[PBEsol] MgBePH in P3m1: G_H = 47.20 GPa, Young's modulus E in the Hill approximation = 116.4 GPa, elastic modulus C11 = 177.9 GPa, elastic modulus C12 = 70.25 GPa, elastic modulus C13 = 28.16 GPa, elastic modulus C33 = 94.48 GPa
[PET-MAD-S 1.6 (machine-learned potential)] Zr3GeO8 in C2/m: G_H = 107.0 GPa, Young's modulus E in the Hill approximation = 275.1 GPa, VRH Poisson's ratio = 0.285, polycrystalline longitudinal elastic wave velocity v_l = 8.035 km/s, polycrystalline shear wave velocity = 4.406 km/s, elastic Debye temperature θ_D = 640.5 K
[MACE-MPA-0 (machine-learned potential)] Zr2TiRh in No. 123: G_H = 38.89 GPa, Young's modulus E in the Hill approximation = 106.2 GPa, elastic modulus C11 = 197.8 GPa, elastic modulus C12 = 111.2 GPa, elastic modulus C13 = 105.7 GPa, elastic modulus C33 = 151.2 GPa
[SevenNet-0 (machine-learned potential)] Li4Sr3Sn2N6 in No. 12 (remark: doubtful: the cell is unstable against strain in DFT): G_H = 26.86 GPa, Young's modulus E in the Hill approximation = 71.41 GPa, VRH Poisson's ratio = 0.329, polycrystalline longitudinal elastic wave velocity v_l = 4.804 km/s, polycrystalline shear wave velocity = 2.424 km/s, elastic Debye temperature θ_D = 329.4 K
[SevenNet-0 (machine-learned potential)] HfTiZrPd in No. 99: G_H = 8.35 GPa, Young's modulus E in the Hill approximation = 24.53 GPa, elastic modulus C11 = 140.8 GPa, elastic modulus C12 = 127.5 GPa, elastic modulus C13 = 120.5 GPa, elastic modulus C33 = 147.9 GPa
[SevenNet-0 (machine-learned potential)] CdZn3S3Se in No. 160: G_H = 23.16 GPa, Young's modulus E in the Hill approximation = 61.76 GPa, elastic modulus C11 = 97.27 GPa, elastic modulus C12 = 44.79 GPa, elastic modulus C13 = 40.73 GPa, elastic modulus C33 = 109.8 GPa
[PET-OMAD-S (machine-learned potential)] CdY2Ag in No. 225: G_H = 21.96 GPa, Young's modulus E in the Hill approximation = 59.05 GPa, elastic modulus C11 = 78.55 GPa, elastic modulus C12 = 55.78 GPa, elastic modulus C44 = 34.02 GPa, VRH Poisson's ratio = 0.345
[PET-MAD-S 1.6 (machine-learned potential)] Ag4Sn in C2/m (remark: doubtful): G_H = 15.35 GPa, Young's modulus E in the Hill approximation = 43.15 GPa, VRH Poisson's ratio = 0.406, polycrystalline longitudinal elastic wave velocity v_l = 3.146 km/s, polycrystalline shear wave velocity = 1.253 km/s, elastic Debye temperature θ_D = 159.3 K